Calculations on a neutral gallium vacancy (V(Ga)) in Y3Fe4Ga4 in I-42m, #121 (33-atom supercell) with DFT (r2SCAN) (remark: doubtful: the cells may differ in a second way, such as a distortion that only some of them made, so their differences needn't come from the stated change) yield a total magnetization of the cell of 27.78 Bohr magnetons and a maximum site-projected spin moment of 2.886 Bohr magnetons.
With r2SCAN+D3(BJ), we obtain for a rhenium-for-magnesium substitution (Re(Mg)) in MgAl2O4 (magnesium aluminium oxide) in Cmcm, #63 (substituted fraction x = 1/6) a total magnetization of the cell of 1 Bohr magnetons and a maximum site-projected spin moment of 0.621 Bohr magnetons.
Calculations on Nb substituting for Te in Sc2MnTeO8 in Cmmm (1 in 4) with DFT-PBEsol yield a total magnetization of the cell of 11 Bohr magnetons and a maximum site-projected spin moment of 2.415 Bohr magnetons.
Calculations on a tin-for-bismuth substitution (Sn(Bi)) in KBiO2 in C2/c, #15 (substituted fraction x = 1/8) with DFT-PBEsol yield a total magnetization of the cell of 1 Bohr magnetons and a maximum site-projected spin moment of 0.127 Bohr magnetons.